EuN₂Sn [P3m1] by PET-OMat-S (machine-learned potential) → formation energy -0.36 eV per atom
As₃BiIn₃P [Amm2] by vdW-DF-cx (remark: doubtful: it includes the strain energy of another functional's geometry) → formation energy 0.00 eV per atom
AsNbO4 [P-1] by TPSS (remark: doubtful: it includes the strain energy of another functional's geometry) → formation energy -1.92 eV per atom
LiSi₂ [P3̄m1] by RPBE → formation energy 0.06 eV per atom